U3Au4Ga4 [C2/m]; r2SCAN; formation enthalpy -0.41 eV per atom
Mo2Ta3C4 [R-3m, #166]; r2SCAN; formation enthalpy -0.49 eV per atom
CrMn2NaO6 [C2/c, #15]; PBE+U; formation enthalpy -1.99 eV per atom
CoTiH3 [Cmcm, #63]; PBEsol; formation enthalpy -0.41 eV per atom
AlNaSe2 [I4/mcm, #140]; HSEsol; formation enthalpy -1.17 eV per atom
Tc2NCl5 [Cmcm]; r2SCAN; formation enthalpy -0.81 eV per atom
UNF2 [Cmcm, #63]; r2SCAN+rVV10; formation enthalpy -3.01 eV per atom
Ta2O3I4 [I41]; r2SCAN; formation enthalpy -1.71 eV per atom
MgS2O7 [C2, #5]; HSE06; formation enthalpy -1.69 eV per atom
PbTeS3 [Pnma, #62]; r2SCAN+rVV10; formation enthalpy -0.26 eV per atom
NbTaTe [P4/nmm, #129]; r2SCAN+rVV10; formation enthalpy -0.34 eV per atom
PtLiF6 [R-3, #148]; r2SCAN; formation enthalpy -1.88 eV per atom
PtNiTa [I4mm, #107]; r2SCAN; formation enthalpy -0.58 eV per atom
CuAgCl2 [P2/m, #10]; r2SCAN+rVV10; formation enthalpy -0.59 eV per atom
Ga2Ca3N4 [C2/c, #15]; r2SCAN; formation enthalpy -0.93 eV per atom
AlLiTe2 [P2_1/c, #14]; r2SCAN+rVV10; formation enthalpy -0.75 eV per atom
BaSi3O7 [C2, #5]; r2SCAN; formation enthalpy -3.05 eV per atom
MnNaO4 [I4_1/a, #88]; PBE; formation enthalpy -1.46 eV per atom
scheelite-type OsKO4; r2SCAN; formation enthalpy -1.40 eV per atom
NiY2KO5 [Immm, #71]; r2SCAN+U; formation enthalpy -2.74 eV per atom
UFe3O6 [R-3, #148]; r2SCAN+rVV10; formation enthalpy -2.17 eV per atom
K5NaP2 [P-6m2]; r2SCAN; formation enthalpy -0.36 eV per atom
W2Mn3Br12 [P3, #143]; r2SCAN+U+rVV10; formation enthalpy -0.91 eV per atom
TaRbF6 [R-3, #148]; r2SCAN; formation enthalpy -3.52 eV per atom
IrNaKO4 [C2/c, #15]; r2SCAN+rVV10; formation enthalpy -1.27 eV per atom
CuKF5 [P4/nmm, #129]; r2SCAN; formation enthalpy -1.81 eV per atom
BeK4P2 [R-3m, #166]; r2SCAN; formation enthalpy -0.52 eV per atom
CrScB3 [Cmcm, #63]; r2SCAN; formation enthalpy -0.64 eV per atom
Hg2AgXe2I5 [Cm, #8]; r2SCAN+D4; formation enthalpy -0.27 eV per atom
CuK2P [Cmcm, #63]; HSE06; formation enthalpy -0.40 eV per atom
AgO [P6_3/mmc, #194]; PBE; formation enthalpy 0.37 eV per atom [measured: Ag2O2 (P21/c): formation enthalpy = -5.8 kcal/mol (298 K)]
MnCuCl4 [C2/c, #15]; r2SCAN; formation enthalpy -1.17 eV per atom